BaMg2Sn2 in P4/nmm was studied in r²SCAN, where its mean interband ε″ (800–2500 nm) equals 7.8. Within r²SCAN, KZnRhF6 in Imma is found to have a minimum zinc–fluorine bond distance d_min of 1.94 Å, a minimum rhodium–fluorine bond distance d_min of 1.98 Å and a minimum potassium–fluorine bond distance d_min of 2.73 Å. RuCuZnGa in F-43m was studied in r²SCAN, where its Re(ε) at 633 nm equals -5.1 and its dielectric loss factor ε″ at 633 nm wavelength equals 13. Within r²SCAN, LaMg5Ru2 in P4_2/ncm is found to have a density of states at the Fermi level of 0.42 per eV per atom. Ba8Rh2Pd in C2/m was studied in r²SCAN, where its minimum barium–rhodium bond distance d_min equals 2.74 Å and its minimum barium–palladium bond distance d_min equals 3.15 Å. Within r²SCAN, Ti6IrPd in Pm-3 is found to have a shear modulus G of 50.2 GPa, a modulus of elasticity in tension of 136 GPa, a Poisson's coefficient ν of 0.36, a density of 7.65 g/cm3, a hydrostatic bulk modulus of 159 GPa and a universal anisotropy index A^U of 0.59. Within r2SCAN+U, Na2CoU2(C2O4)6·4H2O in P-1 is found to have a bulk modulus K of 42 GPa. CrReAl in I4mm was studied in r²SCAN, where its enthalpy of formation equals -0.16 eV per atom. RbGdBeF6 in P2_1/m was studied in r²SCAN, where its enthalpy of formation equals -3.85 eV per atom. Ge3Sb4O12 in I-43d was studied in r²SCAN, where its VB1–VB2 splitting equals 0.00 eV. CsNaPtCl6 in P312 was studied in r2SCAN+rVV10 shifted to the HSE06 gap, where its n(0) equals 1.76, its electronic contribution to the dielectric constant equals 3.11, its index of refraction n for 589 nm light equals 1.82, its long-wavelength birefringence equals 0.005, its birefringence Δn at 589 nm equals 0.004 and its constringence equals 18. Within r2SCAN+rVV10, CsCuPaSe3 in Cmcm is found to have an abs(m_spin) on Pa (SOC) of 0.89 μ_B.